First-principles data

a free-standing (100) film of 5 cation layers cut from polar orthorhombic (Pmn21) HfO2, indexed on a 3.4 × 5.1 × 3.8 Å cell, bare
functional: r2SCAN+rVV10
remark: the same calculation in HSE06 missed its lab check; the k-mesh can miss a band edge
IE from the bulk valence band edge (two-face mean): 5.63 eV